First-principles data

formula; space group; case; method; remark; substitutional energy [eV]
Hf₃CN₂; P4/mmm; substitutional Sn on the Hf site (Sn(Hf)) (next to 2 C and 4 N), sublattice concentration 1/24; PBEsol; -; 6.1
In₅GaP₄As₂; P-4m2; substitutional Mg on the In site (Mg(In)) (next to 2 As and 2 P), sublattice concentration 1/10; PBEsol; -; 0.1
W₂MoVSe₈; Pmm2; substitutional Nb on the W site (Nb(W)) (site 2 of 2), sublattice concentration 1/4; LDA; doubtful: it includes the strain energy of another functional's geometry; -1.0
RbSO₂H; C2/m; substitutional Se on the O site (Se(O)) (site 2 of 3), sublattice concentration 1/16; PBEsol; -; 3.7
La₂IrGe₃; P6/mmm; substitutional Ru on the Ir site (Ru(Ir)), sublattice concentration 1/4; r²SCAN+D3(BJ)+SOC; -; 0.9
VNi₂Al; P4/mmm; substitutional Pd on the Ni site (Pd(Ni)), sublattice concentration 1/16; r²SCAN; -; 0.0
Ge₃Si₇C₂; P3m1; substitutional Sb on the Ge site (Sb(Ge)) (next to 1 Ge and 3 Si), sublattice concentration 1/12; PBEsol; -; 1.1
Cu2ZnSnSe4; I-42m; Ga substituting for Cu, 1 in 10; HSE06; doubtful; 1.2